Computed values

[EAM (force field)] PtAu in P4/nmm: volume per atom = 17.0 Å³ per atom
[r2SCAN] Ba2Y2LiAg3 in I4mm: volume per atom = 29.0 Å³ per atom